First-principles data

We ran PBEsol ΔSCF on r²SCAN+rVV10 geometries on a surface Ru atom (bonded to 6 Al and 4 Ru, and to C of the adsorbate; 0.1 Å above the adsorbate-free surface's top heavy atom; one of 2 alike) beside intact adsorbed CF on bare RuAl(110) (coverage 1.00 per nm²) (remark: its lab check passed, but had no case like this; its calibration, in a metal, may not carry over; at best metastable, as a reacted form is lower) and found that its Ru 3d5/2 core-level binding energy relative to E_F (calibrated against one experimental peak) is 279.09 eV.

When a surface Ru atom (bonded to 9 Ru, and to C of the adsorbate; level with the adsorbate-free surface's top heavy atom) beside intact adsorbed HfCp2Me2 on bare Ru(0001) (coverage 0.99 per nm²) is calculated with r²SCAN ΔSCF on r²SCAN+rVV10 geometries (remark: its lab check passed, but had no case like this; at best metastable, as a reacted form is lower), the Ru 3d5/2 core-level binding energy relative to E_F (calibrated against one experimental peak) is 279.71 eV, the Ru 3d5/2 CLS relative to the substrate component is -0.29 eV, the Ru 3d5/2 initial-state shift vs. the substrate line is -0.26 eV and the core-hole screening contribution to the Ru 3d5/2 BE shift relative to the substrate signal is -0.03 eV.